First-principles data

GaP, on the lattice of InP | DFT-HSE06 | calculated smallest direct gap: 0.508 eV; vs expt.: unstrained GaP (phase not stated): smallest direct gap 2.89 eV (4.2 K)
tetragonal Sr2ZrRuO6 (I4/m) | DFT-PBEsol | lattice constant a: 5.629 Å | lattice constant c: 8.073 Å | density: 6.018 g/cm³ | mean distance to the nearest neighbour: 2.109 Å | shortest distance from Zr to its first shell of neighbours: 2.063 Å | longest distance from Zr to its first shell of neighbours: 2.065 Å
cubic In (Fm-3m) | DFT (LDA) | density of states within about 0.2 eV of the Fermi level: 0.451 states/eV per atom | mean Fermi velocity: 14.67 10⁵ m/s | elastic constant C11: 49.55 GPa | elastic constant C12: 52.23 GPa | elastic constant C44: 10.26 GPa
orthorhombic Mg2CdO3 (Immm), +3% biaxial strain in the (001) plane | DFT-PBE | calculated smallest direct gap: 2.334 eV